Simulation summary

Calculations on La4Ge2SSe (Imma) (Imma order with 62% unlike pairs) with r2SCAN meta-GGA yield a density ρ of 5.782 g cm⁻³, an average nearest-neighbor distance of 3.064 Å, an a-axis length of 8.722 Å, a b of 12.31 Å and a lattice constant c of 8.688 Å.
Calculations on C₆H₁₀Br₂N₂Pt (P2₁/c) (under 4 GPa pressure) with optB88-vdW (remark: doubtful) yield a direction-averaged hole mass m_h (harmonic mean) of 1.996 m_e.
With r2SCAN0, we obtain for stannite Cu₂CdSnTe₄ (uniaxially strained by -1.5% along [100]) a calculated smallest valence-to-conduction band gap at the same k-point of 1.389 eV.
Calculations on Hf₄NbMoSe₆Te₆ (P1) with HSE06 hybrid DFT (remark: doubtful: it includes the strain energy of another functional's geometry) yield a formation energy from the elements of -1.0 eV/atom.